HSE06 predicts that Sr3VBiO8 in R3m has a calculated smallest direct gap of 3.485 eV.